Calculated properties

Q: What does r²SCAN give for rhombohedral BiSiS3 (#148)?
A: The ion-clamped dielectric constant (r²SCAN) is 7.87.

Task: estimate the r²SCAN result for trigonal Hf2NbN3 (#164).
Answer: formation energy -1.64 eV per atom

Q: What does GGA-PBE give for rhombohedral PdAu3Bi2 (#166)?
A: The theoretical density is 14.35 g/cm³, the E_compound − E_competing phases is 54 meV atom⁻¹, the E_coh per atom is 3.06 eV per atom and the total DOS at the Fermi energy is 0.57 per eV per atom.

Q: What does r2SCAN with spin-orbit coupling give for hexagonal Cs2Pt3S4 (#194)?
A: The r2SCAN spin splitting at the valence band maximum is 0.000 meV, the valence-band-edge Rashba constant calculated with r²SCAN is 0.00 eV Å, the conduction-band-edge spin splitting calculated with r²SCAN is 0.000 meV, the CBM Rashba splitting parameter calculated with r²SCAN is 0.00 eV Å and the valley splitting at the valence band maximum (r2SCAN) is 0.000 meV.

Task: estimate the HSE result for orthorhombic lithium iron dioxide (LiFeO2) (#26).
Answer: Eg (HSE06) 4.73 eV

Task: estimate the PBEsol+DMFT at 600 K, paramagnetic result for hexagonal BaCoTeO6 (#182).
Answer: largest instantaneous local magnetic moment along one axis from DMFT 1.54 μB and largest long-lived local moment along one axis in paramagnetic DMFT 1.0 μB

Task: estimate the PBE+U result for BaNi2PtO6 (P312) (remark: the magnetic order is undecided).
Answer: magnetic moment per atom 0.20 μB/atom

Q: What does r²SCAN give for trigonal beryllium sulphate (BeSO4) (#152)?
A: The magnetic moment per atom is 0.00 μB/atom.

Q: What does PBEsol, at 300 K with vibrations give for rhombohedral Pa2OsAs (#166)?
A: The vibrationally corrected PBEsol equilibrium volume at 300 K is 22.95 A^3/atom.

Task: estimate the r2SCAN+rVV10 result for YAgSn2Se4 (Cmmm).
Answer: theoretical density 6.15 g/cm³, E_coh per atom 4.06 eV per atom and total DOS at the Fermi energy 0.002 per eV per atom

Task: estimate the r2SCAN+rVV10 result for orthorhombic KTa2NbO8 (#63).
Answer: shear elastic modulus 27.2 GPa and E 72.6 GPa

Q: What does GGA-PBE give for MgTi2VO6 (R3)?
A: The magnetic moment per atom is 0.00 μB/atom.